First-principles data

r²SCAN gives HfZr3O8 (P1) (+0.75% biaxial strain in the (001) plane) a longest distance from O to its first shell of neighbours of 2.284 Å and a strain normal to the (001) plane of -0.505 %.
HSE06+D3 predicts that C4H6N4O3Se2 (P-1) (external pressure of 1 GPa) has a longest distance from O to its first shell of neighbours of 1.611 Å and a change in volume of -5.925 %.
r²SCAN predicts that alpha-Ga4GeO8 (+1.5% uniaxial strain parallel to [010]) has a longest distance from O to its first shell of neighbours of 2.061 Å and a mean transverse strain of -0.495 %.
r²SCAN predicts that MgVO3 (Cmcm) (-3% (010) biaxial strain) has a longest distance from O to its first shell of neighbours of 2.012 Å and a strain normal to the (010) plane of 2.532 %.
HSE06 predicts that Sr2FeCuO4 (C2/m) (external pressure of 1.5 GPa) has a longest distance from O to its first shell of neighbours of 1.868 Å and a change in volume of -2.505 %.
HSE06+D3 gives C4H6O2S2 (P-1) (external pressure of 1.5 GPa) a longest distance from O to its first shell of neighbours of 1.231 Å and a change in volume of -9.651 %.
HSE06+D3 predicts that C6H4N2O4 (P21/c) (at 1.5 GPa) has a longest distance from O to its first shell of neighbours of 1.223 Å and a change in volume of -7.592 %.
HSE06 predicts that gamma-TeO2 has a longest distance from O to its first shell of neighbours of 2.070 Å.
r2SCAN+rVV10 gives C15Bi2O15W3 (P-1) a longest distance from O to its first shell of neighbours of 1.151 Å.
HSE06 predicts that Ca2Al2O5 (Ima2) (external pressure of 4 GPa) has a longest distance from O to its first shell of neighbours of 1.878 Å and a change in volume of -2.463 %.
r²SCAN gives MgZnSn2P4O16 (C2/m) (+1.5% (001) biaxial strain) a longest distance from O to its first shell of neighbours of 1.571 Å and a strain normal to the (001) plane of -0.596 %.
r²SCAN gives SiGe5O12 (Cm) (at 6 GPa) a longest distance from O to its first shell of neighbours of 1.766 Å and a change in volume of -12.06 %.
HSE06 predicts that Sc2VAsO8 (Amm2) has a longest distance from O to its first shell of neighbours of 1.761 Å.
PBEsol gives ordered Ge0.5Si0.5O2 (C2221) a longest distance from O to its first shell of neighbours of 1.742 Å.
rVV10 predicts that C26H28N4O2 (P21/c) has a longest distance from O to its first shell of neighbours of 1.250 Å.
r²SCAN gives CaMn2O5 (Pmmn) (+2% uniaxial strain parallel to [001]) a longest distance from O to its first shell of neighbours of 1.923 Å and a mean transverse strain of -0.404 %.
HSE06 gives wolframite-type GaTaO4 (+2% (010) biaxial strain) a longest distance from O to its first shell of neighbours of 2.115 Å and a strain normal to the (010) plane of -1.738 %.
r²SCAN predicts that Sr3MoO6 (P21/c) (at 4 GPa) has a longest distance from O to its first shell of neighbours of 1.934 Å and a change in volume of -3.138 %.
HSE06 predicts that WO3 (Pbcn) (at 4 GPa) has a longest distance from O to its first shell of neighbours of 2.005 Å and a change in volume of -6.908 %.
r²SCAN gives Gd2S3-type Y2O3 (Pnma) (+0.8% (001) biaxial strain) a longest distance from O to its first shell of neighbours of 2.624 Å and a strain normal to the (001) plane of -0.804 %.
HSE06 predicts that NiSeO3 (Pnma) (remark: not the ground state) has a longest distance from O to its first shell of neighbours of 1.718 Å.
r²SCAN predicts that Co2PdSiO4 (Fmm2) (-3% biaxial strain in the (001) plane) has a longest distance from O to its first shell of neighbours of 1.634 Å and a strain normal to the (001) plane of 4.441 %.
HSE06 predicts that La2AgAuO4 (P-1) has a longest distance from O to its first shell of neighbours of 2.442 Å.
r²SCAN predicts that orthorhombic CaZrO3 (Pnma) (-1.6% uniaxial strain along [010]) has a longest distance from O to its first shell of neighbours of 2.450 Å and a mean transverse strain of 0.358 %.